Calculated properties

Task: estimate the r2SCAN+rVV10 on r2SCAN geometries result for one impact of a neutral 25 eV Cl atom on fluorinated monoclinic HfO$_{2}$($\bar{1}$11) at a coverage of 18.3 F nm⁻² (incident along the normal, aimed at a point 0.1 Å from the highest Hf atom, on a line that passes 0.54 Å from F 1.8 Å above the top and 0.10 Å from Hf at the top, slab at 0 K, at the moment of the greatest force on the projectile) (remark: not checked against measurements; one trajectory, not a mean).
Answer: potential energy (relative to the slab at rest and the projectile far away) 9.24 eV

Task: estimate the rev-vdW-DF2 result for the decomposition of surface-bound SiH$_{2}$CH$_{3}$ to surface-bound SiHCH$_{3}$ and H on Si-terminated ZrSi$_{2}$(021) (c < a < b) (remark: this method missed its lab check).
Answer: activation barrier from the adsorbed reactant 0.46 eV

Q: What does ωB97M-V//ωB97X-D3(BJ) give for the vapor-phase abstraction reaction of Si(CH$_{3}$)$_{4}$ with bromine atoms producing Si(CH$_{2}$)(CH$_{3}$)$_{3}$ and HBr?
A: The reaction enthalpy at 298 K is 66.7 kJ/mol, the Gibbs energy of reaction at 100 °C and 1 bar is 45.8 kJ/mol, the Gibbs energy of reaction at 200 °C and 1 bar is 40.4 kJ/mol, the Gibbs energy of reaction at 300 °C and 1 bar is 34.9 kJ/mol and the Gibbs energy of reaction at 400 °C and 1 bar is 29.5 kJ/mol.

Q: What does r2SCAN ΔSCF give for an O atom (neighbours Zn at 2.02 Å (which has 5 O), In at 2.17 Å (5 O), In at 2.18 Å (5 O), Zn at 2.29 Å (4 O); 2.66 Å from the defect) at an O vacancy (charge 0; the missing O was bonded to 2 In and 2 Zn; nearest metals In at 1.7 Å, In at 2.0 Å, Zn at 2.1 Å, Zn at 2.5 Å and In at 3.6 Å) in a-InZnO (In:Zn = 1:1) (remark: not checked against measurements; a learned potential made the glass)?
A: The core-level O 1s binding-energy shift (relative to its element's mean in the defect-free film) is -0.06 eV.

Q: What does r2SCAN on HSE06 geometries give for the Ga–Ga complex (Ga$_\text{Hf}$–Ga$_\text{Hf}$) in ordered Hf$_{0.5}$Zr$_{0.5}$O$_{2}$ (space group Pc, #7) (polar orthorhombic phase, Hf and Zr in alternate (001) planes, charge -1, spin 1/2, about C1 symmetry, nucleus: Zr with 7 O at 2.03 to 2.29 Å, 2.19 Å from the atom with the most spin) (remark: this charge is never the stable one; the isotropic part is numerically unsure by about 3 MHz; the isotropic part lacks core polarization; in a test radical the isotropic part was over 25% off the all-electron value)?
A: The isotropic ⁹¹Zr hyperfine coupling a is 5.55 MHz.

Task: estimate the HSE06 result for C_O-H complex near the a-SiO$_{2}$/a-InGaZnO$_{4}$ interface (2.2 Å into the amorphous InGaZnO4 from interface 2) (remark: one site in one model; the passivant doesn't stay bonded at the defect).
Answer: net spin moment (charge state +4) 1 μB and largest Hirshfeld spin of one atom, on O (charge state +4) 0.28 μB

Task: estimate the ωB97X-D3(BJ) result for the gas-phase reaction Mo(cyclo[CH2CHCHCHCHCHCH])(CO)2 + Si(NH2)(OSiH3)3 → MoH(NHSi(OSiH3)3)(cyclo[CH2CHCHCHCHCHCH])(CO)2 (second reactant: a molecular model of an amino group on oxide; surface modeled: silicon oxynitride) (remark: a species has a lower, rearranged form; the path may end in a higher isomer of the product).
Answer: H-N distance (broken bond, in the product) 3.58 Å, H-N Mayer bond order (broken bond, in the product) 0.00, Mo-H distance (new bond in the product) 1.69 Å, Mo-H Mayer bond order (new bond in the product) 0.80, Mo-N distance (new bond in the product) 2.14 Å and Mo-N Mayer bond order (new bond in the product) 0.68

Task: estimate the transition-state theory on HSE06-D3(BJ)//r2SCAN+rVV10 with a ωB97M-V cluster correction result for the reaction O-BCl2* + H2 → O-BHCl* + HCl (co-reactant's ligand exchange; following O-H* + BCl3 → O-BCl2* + HCl; the grafted B is bonded to one O of the surface) on α-cristobalite SiO2(101) with 4.9 single silanols per nm² (1.63 nm² cell) (remark: r2SCAN+rVV10 missed its lab check on barriers).
Answer: log10 of the rate of crossing the barrier in s⁻¹ (from the gas at 1 Torr, per free site, 100 °C) -19.9, log10 of the rate of crossing the barrier in s⁻¹ (from the gas at 1 Torr, per free site, 200 °C) -14.9, log10 of the rate of crossing the barrier in s⁻¹ (from the gas at 1 Torr, per free site, 300 °C) -11.6 and log10 of the rate of crossing the barrier in s⁻¹ (from the gas at 1 Torr, per free site, 400 °C) -9.3

Task: estimate the PBEsol ΔSCF on r2SCAN+rVV10 geometries result for a surface O atom (bonded to 3 Al, and to Al of the adsorbate; 2.7 Å below the adsorbate-free surface's top heavy atom) beside the adsorbed product of the step O-H* + AlMe2(OiPr) → O-AlMe(OiPr)* + CH4 on α-Al$_{2}$O$_{3}$(0001) with mixed termination after chlorination, 5.1 terminal Cl and 5.1 bridging OH per square nanometre (coverage 0.73 per nm²) (remark: its lab check passed, but had no case like this; the product may have lower forms).
Answer: core-level O 1s binding energy (from the vacuum level of the adsorbate-free surface, calibrated to one measured line) 538.13 eV and core-level O 1s binding-energy shift (relative to the substrate's own line) 0.08 eV

Task: estimate the rev-vdW-DF2//r2SCAN+rVV10 result for the reaction O-H* + Hf(NMe2)4 → O-Hf(NMe2)3* + HNMe2 (first ligand exchange) on hydroxylated β-Ga$_{2}$O$_{3}$(010) with 5.8 terminal and 5.8 bridging OH/nm² (1.37 nm² cell) (remark: not checked against measurements; a surface atom is also pulled from its site; other bonds change too).
Answer: reaction energy (from the separated reactants to the separated products) -1.41 eV and desorption energy of the gaseous product 0.82 eV

Task: estimate the PW6B95-D3(BJ)//ωB97X-D3(BJ) result for the gas-phase ligand exchange Pt(CH3)2(cod) + GeH4 → PtH(CH3)(cod) + GeH3CH3 (cod: 1,5-cyclooctadiene) (remark: not checked against measurements).
Answer: transition-state enthalpy at 298 K (relative to the separated reactants, singlet path, step 1 of 2) 62.2 kJ/mol

Task: estimate the DD-r2SCAN result for the Pt–Bi complex (Pt$_\text{Si}$–Bi$_\text{Si}$) in Si (net spin 1 μB at charge 0 and 0 μB at charge -1, in a metastable form at charge -1) (remark: the spin is unsure).
Answer: mass-weighted displacement ΔQ between the charge states (0/-1) 1.38 amu^½ Å and largest displacement of an atom between the charge states (0/-1) 0.07 Å

Task: estimate the r2SCAN molecular dynamics result for the recoil ejection of AlF from the surface of (100) surface of aluminum, initially bare, with 3.1 fluorine atoms added per square nanometer (kick along the outward normal to the group AlF as a whole with ligands that it shared with its neighbours, which has 7 Al-Al and 1 F-Al bonds to the surface and whose Al lies 3.82 Å below the highest atom, 1.27 nm² cell at 0 K, one trajectory after a recoil of 5.907 eV, the departing fragment being the kicked atoms with any ligands that hung on them, less any that have broken away).
Answer: magnetic moment within the departing fragment's atomic spheres (at 10.33 fs) 0.00 μB, magnetic moment within the departing fragment's atomic spheres (at 21.96 fs) 0.00 μB, magnetic moment within the departing fragment's atomic spheres (at 37.23 fs) 0.00 μB, magnetic moment within the departing fragment's atomic spheres (at 53.97 fs) 0.00 μB, magnetic moment within the departing fragment's atomic spheres (at 76.66 fs) 0.00 μB and magnetic moment within the departing fragment's atomic spheres (at 115.89 fs) 0.00 μB

Task: estimate the ωB97M-V//r2SCAN+rVV10 result for the etch reaction MnCl2(s) + H2O(g) → MnCl(OH)(g) + HCl(g) of MnCl$_{2}$ bulk (space group R-3m) (remark: only r2SCAN+rVV10 has a lab check's verdict).
Answer: overall reaction energy per atom removed 3.37 eV

Task: estimate the rev-vdW-DF2 with HSE06 band edges result for Nb substituting for Bi (Nb$_\text{Bi}$) in tellurobismuthite (Bi$_{2}$Te$_{3}$) (with the pure elements as reservoirs) (remark: not checked against measurements).
Answer: formation energy with Fermi level in mid gap 0.60 eV and most stable charge with Fermi level in mid gap 2 e

Q: What does HSE06 give for W on Zn's site in MgZnSe2 (space group P-4m2) (an ordered alloy)?
A: The distance from the W atom to its nearest neighbour, Se (charge +1) is 2.49 Å, the displacement of the W atom from the lattice site (charge +1) is 0.10 Å, the distance from the W atom to its nearest neighbour, Se (charge 0) is 2.55 Å, the displacement of the W atom from the lattice site (charge 0) is 0.02 Å, the distance from the W atom to its nearest neighbour, Se (charge -1) is 2.53 Å and the displacement of the W atom from the lattice site (charge -1) is 0.62 Å.

Q: What does rev-vdW-DF2 give for the decomposition of surface-bound (CH3)2NNH2 to surface-bound CH3N(CH2)NH2 and H on Ru(0001) with 11.8 coadsorbed F atoms per nm² (1.02 nm² surface supercell) (remark: this method missed its lab check on clean surfaces' barriers; the barrier may be too high, as the path starts above the reactants' lowest state)?
A: The activation barrier from the adsorbed reactant is 0.84 eV and the energy of the transition state less that on the clean surface, both relative to the gas is -0.11 eV.

Q: What does r2SCAN give for an O atom (bonded to 3 Ga; 3.90 Å from the defect) at interstitial H (charge +1; as a hydroxyl; nearest metals Zn at 2.3 Å, Zn at 2.4 Å, Zn at 2.5 Å, Ga at 2.8 Å and Zn at 2.8 Å) in amorphous multicomponent oxide with In, Ga and Zn cations in a mole ratio of 1:3:6 (remark: not checked against measurements; a learned potential made the glass; without the cell's charged background, about 0.2 eV higher per unit of positive charge; with the core hole its sign may differ)?
A: The initial-state O 1s binding-energy shift (relative to its element's mean in the defect-free film) is 0.58 eV and the initial-state O 1s binding-energy shift (relative to the same atom without the defect) is 0.06 eV.

Q: What does r2SCAN give for diffusion of Ag along the coincidence interface between Cu(111) and N-terminated TiN(111) (matched at 4:3 surface cells, rotated by 30°, TiN strained by -2.4% and -2.4%) (remark: this method missed its lab check; an idealized interface)?
A: The migration barrier of the pair of substitutional Ag and a vacancy on Cu sites (along [-101]) is 0.80 eV and the migration barrier of the pair of substitutional Ag and a vacancy on Cu sites (along [1-21]) is 0.80 eV.

Q: What does LAK on r2SCAN geometries give for an In atom (with a share of the trapped electrons; neighbours O at 2.13, 2.14, 2.37 and 2.54 Å; nearest metal In at 2.88 Å; 3.0 Å from the defect) at interstitial H (charge -1; as a hydroxyl; nearest metals Zn at 2.4 Å, Zn at 2.6 Å, Ga at 2.7 Å, In at 2.7 Å and In at 3.0 Å) in amorphous multicomponent oxide with In, Ga and Zn cations in a mole ratio of 3:2:1 (remark: such values missed their lab check, which had only other elements; a learned potential made the glass; metals trap two of the electrons, and in HSE06 such forms are almost never as stable as charge +1; includes a lasting rearrangement of the glass)?
A: The quadrupole coupling C_Q of ¹¹⁵In is 454 MHz and the field-gradient asymmetry η is 0.65.

Task: estimate the RPBE//rev-vdW-DF2 result for the dissociation of MoCl$_{5}$* into MoCl$_{4}$* and Cl* on the Si-terminated (112) surface of tetragonal MoSi$_{2}$ precovered with 6.5 Cl atoms/nm² (1.24 nm² cell) (remark: the surface itself rearranges; the layer rearranges into a higher form than its reference, and a lower one may exist; an adsorbed state may be short-lived; the barrier may be far too high, as the path may not begin at the reactant's lowest pose; the saddle has no imaginary mode on a rigid slab; may include a further rebuilding of the surface; the saddle is mainly another motion than the bond's breaking; further bonds break past the saddle; the reactant is unbound in this method, so this means little).
Answer: activation barrier from the adsorbed reactant 3.33 eV

Task: estimate the r2SCAN+rVV10 on rescaled r2SCAN geometries result for O in an interstitial position (O$_\text{i}$) in WN (space group Pm$\bar{3}$m, #221) (O takes a site of N and pushes that atom out, under 1 bar each of H2O and H2, if no compound forms) (remark: not checked against measurements; the lowest interstitial has a host atom off its site, which may take a high barrier to reach; in the undisturbed crystal it would dissolve less, bind to vacancies much more strongly and perhaps move faster; beyond the dilute limit, so only a formal value).
Answer: log10 of the solubility in O atoms per host atom (800 °C) -1.8

Q: What does r2SCAN give for oxygen interstitial defect in amorphous In-Ga-Zn oxide of metal composition In:Ga:Zn = 3:1:2 (at a site where it rests at charge 0 as a peroxide ion, with O bonded to Zn at 1.93 Å, In at 2.44 Å, and O bonded to In at 2.27 Å, In at 2.31 Å, In at 2.32 Å) (remark: a learned potential made the glass; not checked against measurements, and a related check on crystals missed; a single hole may be bound too weakly; one site in one model; includes a lasting rearrangement of the glass; a lower form of another sort isn't counted)?
A: The transition level below conduction band (0/-1) is 0.52 eV and the transition level above valence band (0/-1) is 0.68 eV.

Task: estimate the LAK on r2SCAN geometries result for an O atom (bonded to 1 In and 3 Zn; 3.06 Å from the defect) at an O vacancy (charge 0; the missing O was bonded to 1 In and 3 Zn; nearest metals Zn at 1.7 Å, Zn at 1.9 Å, Zn at 2.0 Å, In at 2.6 Å and Zn at 3.1 Å) in a-InZnO (In:Zn = 1:5) (remark: such values missed their lab check; a learned potential made the glass; it may ionize in a larger cell).
Answer: quadrupole coupling C_Q of ¹⁷O 1.73 MHz